{"formula": "ZrO2", "sg": "Pca21", "case": "+1.5% uniaxial strain along [001]", "observed": "unstrained ZrO2 (phase not stated): band gap 5.8 eV (indirect)", "xc": "PBE0@PBE", "theoretical bandgap [eV]": 6.53}